Calculated properties

We ran r²SCAN on the Ti-Cu compound TiCu4 in Pnma, No. 62 and found that its volume is 12.3 Å³ per atom. We ran r²SCAN on the La-Sc-Mg-Pt compound LaSc2MgPt2 in P-3m1, No. 164 and found that its wavelength (dip in reflectance) is 410 nm and its reflectance (dip in reflectance) is 36 %. We ran r²SCAN on the sodium lithium niobium nitride NaLi2Nb3N6 in C2/m, No. 12 and found that its distance to the next valence band is 0.00 eV. We ran r2SCAN+rVV10 on C16H30Si2 in P-1 and found that its mean Bader charge (Si) is 2.92 e, its mean Bader charge (C) is -0.40 e and its mean Bader charge (H) is 0.02 e. When the barium lutetium iron oxide Ba2LuFeO6 in Fm-3m, No. 225 is calculated with HSE, the sizes of the largest moments within atomic spheres (Fe) is 2.77 μB. We ran HSE on the silver niobium fluoride Ag6NbF12 in R-3, No. 148 and found that its theoretical gap of one spin is 3.20 eV. When Cl2 Pt1 Se2 in C2/m, No. 12 is calculated with r²SCAN, the r2SCAN gap without the coupling is 1.13 eV. When C16H14N2O in P21/m, No. 11 is calculated with r2SCAN+rVV10 shifted to the HSE06 gap, the refractive index at long wavelengths is 1.82, the electronic permittivity is 3.31, the refractive index at 589 nm is 1.90, the birefringence at long wavelengths is 0.257, the birefringence at 589 nm is 0.312 and the onset of direct absorption at 1 per μm is 2.42 eV.